{"compound": "orthorhombic UFeSi", "space_group": "Pnma, no. 62", "method": "DFT (r2SCAN)", "density of electronic states at εF [per eV per atom]": 0.74}
{"compound": "Tl2SrPuSe4", "space_group": "P2/m", "method": "r2SCAN+rVV10", "average Bader volume per Tl atom [Å³]": 31.4, "average Bader volume per Sr atom [Å³]": 19.1, "average Bader volume per Pu atom [Å³]": 20.7, "average Bader volume per Se atom [Å³]": 34.9}
{"compound": "rhombohedral La3Pd4", "space_group": "R-3, no. 148", "method": "DFT (r2SCAN)", "density of electronic states at εF [per eV per atom]": 0.60}
{"compound": "tetragonal Hf2FeNi", "space_group": "P4/mmm, no. 123", "method": "DFT (r2SCAN)", "mean net atomic charge of Hf from Bader analysis [e]": 1.32, "mean net atomic charge of Fe from Bader analysis [e]": -1.27, "mean net atomic charge of Ni from Bader analysis [e]": -1.37}
{"compound": "BaSrSb2", "space_group": "Cm", "method": "r2SCAN+rVV10", "bandgap calculated with spin–orbit coupling (SOC) [eV]": 0.00}
{"compound": "orthorhombic Tl2CdBr3F", "space_group": "Immm, no. 71", "method": "r2SCAN+rVV10 shifted to the HSE06 gap", "real part of the refractive index for E ∥ a at 589 nm": 2.13, "refractive index nb at 589 nm": 2.20, "RI at 589 nm (along c)": 2.24}
{"compound": "monoclinic PtAg2Au", "space_group": "C2/m, no. 12", "method": "DFT (r2SCAN)", "atomic volume [Å3/atom]": 16.7}
{"compound": "triclinic K4ZrS4", "space_group": "P-1, no. 2", "method": "r2SCAN+rVV10", "energy above the convex hull [meV per atom]": 0.0, "crystal binding energy relative to isolated atoms [eV per atom]": 4.05, "theoretical density [g cm⁻³]": 2.18}